1. GeTe in P4/m, (100) face, 11.1 Å film: r2SCAN average nearest-neighbor distance 2.730 Å, distance between the top and bottom atomic planes of the slab 8.615 Å, shortest interatomic distance d_min 2.702 Å
2. Pd2Rh2Ni in Cm: PBEsol net spin moment 0.17 μB per atom
3. VPt3S4Se4 in Pm: HSE06+D3 cell volume per atom 19.6 Å3/atom
4. HfTiMoNi in F-43m, neutral vacancy on the molybdenum sublattice (V(Mo)), 32-atom cell: r2SCAN average nearest-neighbor outward relaxation at the defect site -0.065 Å, largest host-atom relaxation distance 0.181 Å
5. In3Al3P2As4 in P3m1, Si substituting for P (next to 4 Al), 1 in 6: r2SCAN (remark: doubtful) substitution energy 2.31 eV
6. HfIrRh2 in P4/mmm, neutral vacancy on the hafnium sublattice (V(Hf)), 32-atom cell: PBEsol electronic density of states near the Fermi level (within about 0.4 eV) 0.939 states/eV per atom
7. PdAu2In in I-4m2: HSE12s electronic density of states near the Fermi level (within about 0.4 eV) 0.268 states/eV per atom
8. LiPd2 in Fd-3m, substitutional copper impurity at the lithium site (Cu(Li)), 1 in 8: r2SCAN unit cell dimension a 7.323 Å, mean dopant-site bond length (CN = 16) 3.051 Å, volume change per atom -0.756 %